DFT results

A Zr-on-Y substitution (ZrY) (8-fold site) in hexagonal Y₅Ge₃ [P6₃/mcm, #193] (substitution level 1/20) was studied in PET-OMAD-S (machine-learned potential), where its substitution energy E_sub equals 0.34 eV. Within GGA-PBEsol, an Al-on-Ni substitution (AlNi) in tetragonal RhNiP [P4/nmm, #129] (substitution level 1/8) is found to have a substitution energy E_sub of 1.73 eV. A B-on-C substitution (BC) (5-fold site) in monoclinic CaC₂-III (substitution level 1/16) was studied in r²SCAN, where its substitution energy E_sub equals 2.62 eV. A Mo-on-vanadium substitution (Mo(V)) (site 1 of 2) in trigonal Ta₂NbV₂N₅ [P3m1, #156] (substitution level 1/8) was studied in r²SCAN+SOC, where its substitution energy E_sub equals 1.36 eV. Within r²SCAN+rVV10, B substituting for Ga in Sc2GaAlN4 [Pm] (1 in 4) (remark: doubtful: it includes the strain energy of another functional's geometry) is found to have a substitution energy E_sub of 0.98 eV. Within LAK, a C-on-O substitution (CO) in beta-PbO₂ [P4₂/mnm, #136] (substitution level 1/16) (remark: doubtful: it includes the strain energy of another functional's geometry) is found to have a substitution energy E_sub of 6.84 eV. Within vdW-DF-C09, a Hf-on-Zr substitution (HfZr) (8-fold site) in tetragonal Zr₄MnRh₃ [P4/mmm, #123] (substitution level 1/16) (remark: doubtful: it includes the strain energy of another functional's geometry) is found to have a substitution energy E_sub of -0.16 eV. A Cd-on-Sc substitution (CdSc) (site 2 of 4) in rhombohedral Sr₃Sc₄O₉ [R3, #146] (substitution level 1/8) was studied in HSE06 (remark: doubtful: it includes the strain energy of another functional's geometry), where its substitution energy E_sub equals 8.77 eV. P substituting for Ge in La6SiGe2Se3 [P-1] (1 in 6) was studied in GGA-PBEsol, where its substitution energy E_sub equals -1.86 eV. A N-on-S substitution (NS) in rhombohedral Cs₄SSe [R3̄m, #166] (substitution level 1/4) was studied in r²SCAN+rVV10, where its substitution energy E_sub equals 5.54 eV. An As-on-O substitution (AsO) (next to 2 Ti) in orthorhombic BaTiO₃ (substitution level 1/24) was studied in GGA-PBEsol, where its substitution energy E_sub equals 8.29 eV. Within PET-MAD-S 1.6 (machine-learned potential), Si substituting for Ga in Mg2RhGa [P63/mmc] (1 in 8) is found to have a substitution energy E_sub of -0.12 eV. A Cd-on-In substitution (CdIn) in tetragonal Ba₂InGa₃Ge₄ [P4̄m2, #115] (substitution level 1/4) was studied in SOGGA (remark: doubtful: it includes the strain energy of another functional's geometry), where its substitution energy E_sub equals -0.16 eV. Within GGA-PBEsol, a Re-on-Pd substitution (RePd) in L12 Pd₃Sn [Pm3̄m, #221] (substitution level 1/24) is found to have a substitution energy E_sub of 2.76 eV. Within r²SCAN, a Pb-on-Al substitution (PbAl) (site 2 of 2) in monoclinic InGaAlSb₃ [Pm, #6] (substitution level 1/4) is found to have a substitution energy E_sub of 1.10 eV. Within HSE06, a Sb-on-Te substitution (SbTe) (site 1 of 2) in orthorhombic Zn₄STe₃ [Amm2, #38] (substitution level 1/12) (remark: doubtful: it includes the strain energy of another functional's geometry) is found to have a substitution energy E_sub of 1.91 eV. Within PET-OMat-S (machine-learned potential), a Cd-on-Ga substitution (CdGa) in monoclinic ScCu₉Ga₂ [C2/m, #12] (substitution level 1/6) is found to have a substitution energy E_sub of 0.14 eV. Within HSE06, a Ni-on-Pd substitution (NiPd) in monoclinic Ca₂Pd₂Cu [C2/m, #12] (substitution level 1/12) is found to have a substitution energy E_sub of 1.46 eV. A Be-on-Si substitution (BeSi) in CrB-type ScSi (substitution level 1/14) was studied in GGA-PBEsol, where its substitution energy E_sub equals 1.40 eV. A Pb-on-Sb substitution (PbSb) in tetragonal YPd₆Sb [P4/mmm, #123] (substitution level 1/4) was studied in GGA-PBEsol, where its substitution energy E_sub equals 0.36 eV. Within GGA-PBEsol, a Se-on-O substitution (SeO) in ZnO (substitution level 1/24) is found to have a substitution energy E_sub of 2.68 eV. Within GGA-PBEsol, I substituting for S (site 2 of 3) in monoclinic Ga2S3 [Cc] (1 in 18) is found to have a substitution energy E_sub of 1.42 eV. A N-on-C substitution (NC) (next to 6 Nb) in trigonal TaNb₂MoC₂ [P3m1, #156] (substitution level 1/8) was studied in HSE06, where its substitution energy E_sub equals -0.82 eV. An In-on-Ti substitution (InTi) in hexagonal TiCoSi [P6̄2m, #189] (substitution level 1/9) was studied in GGA-PBEsol, where its substitution energy E_sub equals 2.90 eV.